Simulation summary

| Crystal | Case | Method | Remark | Result |
|---|---|---|---|---|
| the reaction B2* → 2 B* on Ir(211) | - | harmonic transition-state theory on rev-vdW-DF2 | this method missed its lab check on barriers; the saddle has no imaginary mode on a rigid slab; the barrier may be too low, as DFT didn't follow the whole path | log₁₀ of the forward rate constant k_f (s⁻¹) at 200 °C 10.4; log₁₀ of the forward rate constant k_f (s⁻¹) at 300 °C 10.8; log₁₀ of the forward rate constant k_f (s⁻¹) at 400 °C 11.1; 300 °C reverse rate constant per site at unit coverages, log10(k/s⁻¹) 0.6 |
| the reaction N(CH3)2* + N2H4* → HN(CH3)2* + NH2NH* on Mo(111) | - | harmonic transition-state theory on rev-vdW-DF2 | this method missed its lab check on barriers | log10 of the site-normalized forward rate constant in s⁻¹ at unit coverages, 200 °C 10.1; log10 of the site-normalized forward rate constant in s⁻¹ at unit coverages, 300 °C 10.6; log10 of the site-normalized forward rate constant in s⁻¹ at unit coverages, 400 °C 10.9; 300 °C reverse rate constant per site at unit coverages, log10(k/s⁻¹) 5.9 |
| the reaction cyclo[C(CHCH)CHCHCHCHCH]* + O* → cyclo[C(CHC)CHCHCHCHCH]* + OH* on Ru(0001) | - | harmonic transition-state theory on rev-vdW-DF2 | this method missed its lab check on barriers | log10 of the site-normalized forward rate constant in s⁻¹ at unit coverages, 200 °C -1.1; log10 of the site-normalized forward rate constant in s⁻¹ at unit coverages, 300 °C 1.4; log10 of the site-normalized forward rate constant in s⁻¹ at unit coverages, 400 °C 3.2; 300 °C reverse rate constant per site at unit coverages, log10(k/s⁻¹) 5.2 |
| reaction Rh(acac)* + O* → Rh* + CH3C(O)2CHC(CH3)O* on Rh(111) | acac: acetylacetonate | harmonic transition-state theory on RPBE//rev-vdW-DF2 | the saddle is only one stage's, and another may be higher; DFT didn't follow the whole path | log10 of the site-normalized forward rate constant in s⁻¹ at unit coverages, 200 °C -4.0; log10 of the site-normalized forward rate constant in s⁻¹ at unit coverages, 300 °C -1.2; log10 of the site-normalized forward rate constant in s⁻¹ at unit coverages, 400 °C 0.8; 300 °C reverse rate constant per site at unit coverages, log10(k/s⁻¹) 10.3 |
| reaction Ni(tmeda)Cl* → NiCl* + tmeda* on Ni-terminated δ-Ni2Si(100) (axes b < a < c) | tmeda: tetramethylethylenediamine | harmonic transition-state theory on RPBE//rev-vdW-DF2 | the barrier may be far too high, as the path may not begin at the reactant's lowest pose | log₁₀ of the forward rate constant k_f (s⁻¹) at 200 °C 9.2; log₁₀ of the forward rate constant k_f (s⁻¹) at 300 °C 9.9; log₁₀ of the forward rate constant k_f (s⁻¹) at 400 °C 10.3; 300 °C reverse rate constant per site at unit coverages, log10(k/s⁻¹) 5.8 |
| Mo(CO)4* → Mo(CO)3* + CO* on the Si-terminated (10-11) surface of hexagonal MoSi2 | - | harmonic transition-state theory on rev-vdW-DF2 | this method missed its lab check on barriers | log₁₀ of the forward rate constant k_f (s⁻¹) at 200 °C 7.7; log₁₀ of the forward rate constant k_f (s⁻¹) at 300 °C 8.8; log₁₀ of the forward rate constant k_f (s⁻¹) at 400 °C 9.5; 300 °C reverse rate constant per site at unit coverages, log10(k/s⁻¹) 1.7 |
| decomposition of adsorbed BH2N(C(CH3)(NCH3))(CH3) to adsorbed BHN(C(CH3)(NCH3))(CH3) and adsorbed H over Ni(111) | - | harmonic transition-state theory on optB88-vdW//rev-vdW-DF2 | the same calculation in rev-vdW-DF2 missed its lab check on barriers | log₁₀ of the forward rate constant k_f (s⁻¹) at 200 °C 11.9; log₁₀ of the forward rate constant k_f (s⁻¹) at 300 °C 12.2; log₁₀ of the forward rate constant k_f (s⁻¹) at 400 °C 12.5; 300 °C reverse rate constant per site at unit coverages, log10(k/s⁻¹) 10.2; log10 of the reactive sticking coefficient at 300 °C 0.0 |
| reaction AlH2(Me-amd)* → AlH(Me-amd)* + H* on Al-terminated RuAl(100) | Me-amd: N,N'-dimethylacetamidinate | harmonic transition-state theory on optB88-vdW//rev-vdW-DF2 | the same calculation in rev-vdW-DF2 missed its lab check on barriers | log₁₀ of the forward rate constant k_f (s⁻¹) at 200 °C 2.0; log₁₀ of the forward rate constant k_f (s⁻¹) at 300 °C 4.0; log₁₀ of the forward rate constant k_f (s⁻¹) at 400 °C 5.4; 300 °C reverse rate constant per site at unit coverages, log10(k/s⁻¹) 8.4; log10 of the reactive sticking coefficient at 300 °C 0.0 |